TiN in Fm-3m, ordered alloy with Sc on 1 of 8 Ti sites, neutral Ti7ScN8 cell of symmetry Fm-3m, in tension along [100], other stresses relaxed by r2SCAN (remark: not checked against measurements; earlier instabilities weren't tested; the pure host has one before its peak) → ideal strength in tension (first peak of the true stress vs. strain curve) 33.1 GPa, engineering tensile strain at peak stress 15 %, change in ideal tensile strength relative to the pure host -2.7 %
tantalum trialuminide in I4/mmm, No. 139, D022 structure, uniaxial tension along [100] at a constant hydrostatic tension of 2 GPa, all other stress components relaxed, stress and strain measured from the hydrostatic state by PBEsol (remark: not checked against measurements; in r2SCAN an instability sets in before the peak) → ideal strength in tension (first peak of the true stress vs. strain curve) 19.8 GPa, engineering tensile strain at peak stress 13.3 %
Si in P63/mmc, hexagonal-diamond structure, in tension along [2-1-10], other stresses relaxed by PBEsol (remark: the same calculation in r2SCAN missed its lab check) → ideal strength in tension (first peak of the true stress vs. strain curve) 17.8 GPa
osmium in P6₃/mmc, No. 194, under [21̄1̄0] uniaxial tensile stress by r2SCAN (remark: this method missed its lab check) → ideal strength in tension (first peak of the true stress vs. strain curve) 40.5 GPa, normalised ideal strength σid/E 0.059
zinc monoxide in P6₃mc, No. 186, hexagonal wurtzite, uniaxial [21̄1̄0] tension superimposed on a constant hydrostatic tensile preload of 2 GPa, other stresses relaxed, stress and strain zeroed after preloading by PBEsol (remark: not checked against measurements) → ideal strength in tension (first peak of the true stress vs. strain curve) 17.6 GPa, engineering tensile strain at peak stress 20 %
Ru in P63/mmc, ordered alloy with Y on 1 of 16 Ru sites, neutral Ru15Y cell of symmetry P-6m2, in tension along [0001], other stresses relaxed by r2SCAN (remark: not checked against measurements; run without spin, though a magnetic state lies lower at the highest stress; earlier instabilities weren't tested; the pure host has one before its peak) → ideal strength in tension (first peak of the true stress vs. strain curve) 28.4 GPa, engineering tensile strain at peak stress 17.5 %, change in ideal tensile strength relative to the pure host -37.6 %
germanium in Fd3̄m, No. 227, ordered alloy with C substituting for 1 of 16 Ge atoms, neutral Ge₁₅C supercell, space group F4̄3m, uniaxial tension along [111], all other stress components relaxed by PBEsol (remark: not checked against measurements; earlier instabilities weren't tested) → ideal strength in tension (first peak of the true stress vs. strain curve) 11.0 GPa, engineering tensile strain at peak stress 20 %, change in ideal tensile strength relative to the pure host -18.9 %
interstitial B at the Σ5 (310)[001] symmetric tilt grain boundary in CsCl-type NiAl, GB area per B atom 0.52 nm², pulled perpendicular to the GB at 0 K with Poisson contraction suppressed, GBs spaced 13 Å apart in a 112-site bicrystal of minimum transverse size 5.7 Å by RPBE (remark: not checked against measurements; usually a few % past an instability) → theoretical tensile strength (peak normal stress) 19.3 GPa
Si replacing Cu at the Σ5 [001](310) symmetrical tilt boundary of fcc Cu, GB area per Si atom 0.20 nm², pulled perpendicular to the GB at 0 K with Poisson contraction suppressed, GBs spaced 12 Å apart in a 40-site bicrystal of minimum transverse size 3.6 Å by r2SCAN (remark: not checked against measurements; usually a few % past an instability) → theoretical tensile strength (peak normal stress) 15.0 GPa